hexagonal RuCoNi2 (space group P-6m2), (11-20) surface plane, film 5.1 angstroms in thickness by r²SCAN -> magnetic moment 1.32 μB per atom
Sc3Ru2Co, slab cut parallel to the (110) plane, ~9 Å thick ({110} of the parent cubic lattice), outermost Co replaced by Mg by GGA-PBEsol -> mean distance to the nearest neighbour 2.658 Å, height between the outermost atoms 8.772 Å, distance from a replaced site to the nearest atom of the rest of the film 3.015 Å
orthorhombic BeHgS2 (space group Pmn2_1), (010) surface plane, film 15.3 angstroms in thickness by GGA-PBEsol -> surface energy 0.34 J/m²
hexagonal Sr7Ag3 (space group P6_3mc) by r2SCAN+SOC -> density of states within about 0.4 eV of the Fermi level 0.851 states/eV per atom
hexagonal Al6Sb5As (space group P-62m) by HSE (remark: doubtful: it includes the strain energy of another functional's geometry) -> energy of mixing from AlAs and AlSb in the P63/mmc structure 10.39 meV/atom
monoclinic MgZn2 (space group C2/c), (001) surface plane, film 7.2 angstroms in thickness by LDA -> density of states within about 0.2 eV of the Fermi level 0.306 states/eV per atom
Ba3Cu3Si2 (space group R-3m), neutral H interstitial, 32-atom cell, from the pure elements by r²SCAN -> formation energy -0.21 eV
rock-salt InTe, W incorporated on the In sublattice, 1-in-16 replacement by MS1 (remark: doubtful: it includes the strain energy of another functional's geometry) -> substitution energy 2.16 eV
trigonal Hf2Nb4CN5 (space group P3m1), neutral vacancy on the Nb sublattice (site 1 of 4), calculated in a cell of 48 atoms by r²SCAN -> density of states within about 0.4 eV of the Fermi level 0.274 states/eV per atom
InBr (space group Cmcm), neutral In vacancy, 24-atom cell, Br-rich by PET-OMat-S (machine-learned potential) -> formation energy -0.96 eV
orthorhombic HfTi2Cu4Si4 (space group Imm2) by SOGGA11 -> density of states within about 0.4 eV of the Fermi level 0.528 states/eV per atom
tetragonal BaAl2S4 (space group P4/nbm), (100) surface plane, film 7.7 angstroms in thickness by r2SCAN+SOC -> electron affinity 2.61 eV
hexagonal LaInAl (space group P-6m2) by GGA-PBEsol -> elastic Debye temperature 295.9 K
CoPd3 (space group P4/mmm), (110) surface, 3.8 Å film by r²SCAN -> density of states within about 0.2 eV of the Fermi level 1.010 states/eV per atom, largest spin moment on one atom 2.360 μB
trigonal Mg4TaNbO9 (space group P3c1) by GGA-PBEsol -> energy of mixing from Mg4Ta2O9 and Mg4Nb2O9 in the P-3c1 structure -0.493 meV/atom
monoclinic CdC4N2H4Cl2 (space group C2/m), Br incorporated on the Cl sublattice, 1-in-4 replacement by PBEsol+D3 (remark: doubtful: it includes the strain energy of another functional's geometry) -> substitution energy 0.26 eV
triclinic Pt2I3Br2Cl (space group P1) by r²SCAN -> energy of mixing from PtI2Br and PtBrCl2 in the C2/c structure -2.053 meV/atom
monoclinic NbPtGe (space group P2_1/m) by r²SCAN -> lattice constant a 6.660 Å, lattice constant b 3.848 Å, lattice constant c 11.33 Å
cubic Ta3Cu (space group Pm-3n) by HSE -> density of states within about 0.4 eV of the Fermi level 0.979 states/eV per atom
orthorhombic BaLaNO (space group Pca2_1), (100) surface plane, film 7.4 angstroms in thickness by r2SCAN+D3(BJ) -> calculated smallest direct gap 0.984 eV
CaSc4Pd5, slab cut parallel to the (110) plane, ca. 9 Å thick, in the ordered crystal's own setting by optB88-vdW -> density of states within about 0.2 eV of the Fermi level 0.635 states/eV per atom
triclinic Ba5As2 (space group P-1), neutral vacancy on the Ba sublattice (3-fold site), supercell of 28 atoms, under arsenic-rich conditions by GGA-PBEsol -> formation energy -0.02 eV
rhombohedral ZnSiO3 (space group R3m) by HSE -> calculated widest gap near the Fermi level 4.040 eV, calculated gap between filled and empty levels 4.040 eV
In2PSb (space group Amm2), (110) surface, 3.6 Å film by GGA-PBEsol -> density of states within about 0.2 eV of the Fermi level 0.345 states/eV per atom